## Co2Al2SiGe [No. 74]
rev-vdW-DF2 results
formation energy: -0.41 eV per atom

## CaLaAuGa [No. 216]
RPA@r2SCAN results
formation energy: -0.62 eV per atom

## TaPd2P2 [P-3m1]
LAK results
formation energy: -0.40 eV per atom

## Rh2CuAl [No. 225]
RPA@r2SCAN results
formation energy: -0.53 eV per atom

## ordered Ba1.5Ca0.5Mg [No. 123]
vdW-DF3-opt1 results
remark: doubtful: it includes the strain energy of another functional's geometry
formation energy: -0.04 eV per atom

## TiRhCuAl [No. 216]
r2SCAN+rVV10 results
formation energy: -0.67 eV per atom

## Rb2Sn2PSb [No. 156]
MACE-MPA-0 (machine-learned potential) results
formation energy: -0.32 eV per atom

## ScZn2Sb [No. 139]
DFT-PBEsol results
formation energy: -0.30 eV per atom

## Ge7S5SeTe [No. 160]
DFT (LDA) results
remark: doubtful: it includes the strain energy of another functional's geometry
formation energy: -0.29 eV per atom

## MgHg2Zn2S5 [No. 160]
PET-MAD-S 1.6 (machine-learned potential) results
formation energy: -0.80 eV per atom

## BiSb3S6 [No. 6]
DFT (LDA) results
formation energy: -0.33 eV per atom

## ordered Ir3Si0.5Ge0.5 [No. 121]
WC results
formation energy: -0.24 eV per atom